First-principles data

## free-standing graphene sheet with a six-atom vacancy (one ring), O substituted at its 6 edge sites and one Cl2 molecule on top, in its well within the opening
r2SCAN+rVV10 results
perpendicular distance d of the centre of mass from the sheet's central plane: 0.01 Å
COM-to-defect-center distance projected onto the sheet plane: 0.00 Å
acute angle between the molecule's axis and the sheet's normal: 0 degrees
QTAIM charge of the molecule: 0.02 e
min. r(Cl_mol···O_sheet): 3.01 Å
Cl-Cl bond length in the molecule: 1.977 Å